{"compound": "ordered Ge0.5Si0.5O2", "space_group": "Cmmm", "system": "(100) in-plane biaxial strain of -2%", "method": "RPBE", "strain-induced change in total energy [meV atom⁻¹]": 14.99, "mean in-plane stress (negative in compression) [GPa]": -13.64}
{"compound": "ordered HgTe0.25Se0.75", "space_group": "P-43m", "system": "(001) in-plane biaxial strain of +2%", "method": "GGA-PBEsol", "density [g/cc]": 7.904, "nearest-neighbor distance averaged over all atoms [Å]": 2.698, "minimum distance from Se to its nearest neighbors [Å]": 2.683, "longest Se bond length in the first coordination shell [Å]": 2.687, "ε⊥ (normal to the (001) plane) [%]": -3.041}
{"compound": "InSbTe3", "system": "two-dimensional structure, +1% equibiaxial in-plane strain", "method": "GGA-PBEsol", "nearest-neighbor distance averaged over all atoms [Å]": 2.969, "thickness between the outermost atoms [Å]": 6.989, "minimum distance from Sb to its nearest neighbors [Å]": 2.984, "longest Sb bond length in the first coordination shell [Å]": 3.135}
{"compound": "In3Sb", "space_group": "Pmm2", "system": "(100) in-plane biaxial strain of -3.6%", "method": "GGA-PBEsol", "mean in-plane stress (negative in compression) [GPa]": -1.036}
{"compound": "Ga2Mg3N4", "space_group": "C2/c", "method": "GGA-PBE", "density [g/cc]": 4.227, "nearest-neighbor distance averaged over all atoms [Å]": 2.026, "unit-cell parameter a [Å]": 10.37, "cell length b [Å]": 7.209, "unit cell dimension c [Å]": 5.640, "conventional unit-cell parameter β [degrees]": 91.11}
{"compound": "goethite (HFeO2)", "space_group": "Pnma", "method": "GGA-PBE", "conduction-band effective mass [m0]": 2.44}
{"compound": "HfBa2Te4", "space_group": "I4/mmm", "system": "+2.4% equibiaxial strain in (001), other strain components zero", "method": "GGA-PBEsol", "strain-induced change in total energy [meV atom⁻¹]": 12.23, "mean in-plane stress (negative in compression) [GPa]": 2.112}
{"compound": "CdAlInO4", "space_group": "R3m", "method": "HSE06 hybrid DFT", "theoretical minimum direct energy gap [eV]": 2.634}
{"compound": "HfCuN2", "space_group": "P3m1", "system": "uniaxial strain ∥ [0001]: -4.5%", "method": "DFT-LDA", "volume per atom [A^3/atom]": 10.9}
{"compound": "CrInScO5", "space_group": "Cmc2_1", "method": "PBE+U", "total magnetic moment per atom [Bohr magnetons per atom]": 0.25}
{"compound": "Bi2AgCoY2", "space_group": "R3m", "method": "GGA-PBEsol", "volume per atom [A^3/atom]": 23.5}
{"compound": "TiIr", "space_group": "Pm-3m", "method": "SevenNet-0 (machine-learned potential)", "remark": "without LO-TO splitting", "maximum zone-center phonon frequency (no LO-TO splitting) [cm-1]": 140}
{"compound": "tungsten diselenide", "system": "two-dimensional structure, +1% equibiaxial in-plane strain", "method": "HSE06@PBE", "theoretical band gap [eV]": 1.91}
{"compound": "Fe2PI", "space_group": "R-3m", "method": "PET-OMat-S (machine-learned potential)", "modulus of rigidity (Hill average) [GPa]": 42.46, "Hill-averaged Young's modulus [GPa]": 94.99, "elastic modulus C11 [GPa]": 129.8, "elastic modulus C12 [GPa]": 27.03, "elastic modulus C13 [GPa]": -3.99, "elastic modulus C33 [GPa]": 90.05}
{"compound": "GeTiCSn", "space_group": "P3m1", "method": "MACE-MPA-0 (machine-learned potential)", "remark": "doubtful: it relaxed to a cell whose proportions differ from the given one's by over 8%", "elastic modulus C44 [GPa]": 12.88, "ν_VRH": 0.415, "polycrystalline longitudinal elastic wave velocity vl [km s⁻¹]": 4.128, "speed of sound (shear waves, polycrystal) [km s⁻¹]": 1.575, "θD from the mean sound velocity [K]": 199.5}
{"compound": "Ti4CN3", "space_group": "Pmmm", "system": "(001) in-plane biaxial strain of +3%", "method": "GGA-PBE", "density of electronic states g(E) within roughly 0.2 eV on either side of the Fermi level [states/eV per atom]": 0.389}